r2SCAN+rVV10 gives CuMgInTe3 (C2221) an average surface energy γ_avg of the Wulff particle of 0.48 J/m², a fractional area of the dominant set of symmetry-equivalent faces on the Wulff polyhedron of 37 %, a flatness of the Wulff construction of 1.06, an elongation of the equilibrium morphology of 1.04, an equilibrium morphology sphericity of 0.909 and an E_f of a 5 nm nanoparticle of -0.424 eV atom⁻¹.

r2SCAN+rVV10 gives Nb5S4 (I4/m) a ρ of 6.39 g/cm³, a signed distance to the hull of all other phases (positive above) of 6 meV per atom, an atomization energy per atom of 6.17 eV atom⁻¹ and an electronic DOS g(EF) of 0.51 per eV per atom.

r2SCAN+rVV10 predicts that a (111)-oriented surface of Ag16CuZn7Sn8Te8S24 (Cm) has a specific surface energy of 0.55 J/m².

DFT-r2SCAN predicts that BaSr4O5 (C2/m) has a magnetization M of 0.00 μB per atom.

an optimally tuned hybrid (PBE-based) predicts that RbPbI3 (Pnma) has an optimally tuned short-range exact-exchange fraction of 46.1 % and a quadratic spread of the Wannier function used to tune the functional of 2.40 Å².

DFT-r2SCAN gives CuGeAsS (R3m) a ρ of 5.04 g/cm³, a signed distance to the hull of all other phases (positive above) of -18 meV per atom, an atomization energy per atom of 3.66 eV atom⁻¹ and an electronic DOS g(EF) of 0.03 per eV per atom.

r2SCAN+D4 gives Th2C (R-3m) a volume per atom of 24.7 A^3/atom.

r2SCAN+rVV10 predicts that a (100)-oriented surface of σ-Nb2Ir has a specific surface energy of 3.14 J/m².

DFT-r2SCAN predicts that a (102)-oriented surface of Mg2CdZnS4 (I-42m) has a specific surface energy of 0.59 J/m².

r2SCAN+rVV10 predicts that NaIrSe2 (R-3m) has a G-modulus of 36 GPa and an elastic modulus of 91 GPa.

DFT-r2SCAN predicts that Hf2MnSi2 (P4/mbm) has a magnetization M of 0.52 μB per atom.

r2SCAN+rVV10 predicts that a (001)-oriented surface of MgRuGe (P4/nmm) has a work function Φ of 3.17 eV.

optB86b-vdW gives Sr2CdAs2 (Cmc21) a formation energy of -1.01 eV atom⁻¹.

DFT-r2SCAN gives PrIrP (I41md) a K0 of 145 GPa.

r2SCAN+rVV10 gives a (102)-oriented surface of KSO2Br (Pmmn) a specific surface energy of 0.24 J/m².

DFT-r2SCAN gives Y5Co2Te2 (Cmcm) an E_form of the lowest-energy stoichiometric antisite pair of 2.37 eV.